DFT results

formula	symmetry	case	theory	remark	result
Mg3Te2Se	Cc	interstitial Ga	r2SCAN+rVV10, against HSE06's band edges	-	defect's donor level, below the conduction-band bottom 0.54 eV; defect's acceptor level, above the valence-band top 2.88 eV; defect's deepest level, from the nearer band edge 0.54 eV
rhombohedral ordered Mg0.5Hg0.5Se0.5S0.5	R3m	native mercury interstitial (Hg_i)	r2SCAN+rVV10, against HSE06's band edges	-	defect's donor level, below the conduction-band bottom 0.18 eV; defect's deepest level, from the nearer band edge 0.18 eV
orthorhombic Al2YN3	Cmc21	interstitial selenium atom (Se_i)	r2SCAN, against HSE06's band edges	-	defect's donor level, below the conduction-band bottom 2.28 eV; defect's acceptor level, above the valence-band top 3.17 eV; defect's deepest level, from the nearer band edge 1.11 eV
tetragonal AlHg2CuSe4	I-4	interstitial bromine atom (Br_i)	a hydrogen-like model (on r2SCAN's band mass)	a hydrogen-like estimate	defect's donor level, below the conduction-band bottom 0.00 eV; defect's deepest level, from the nearer band edge 0.00 eV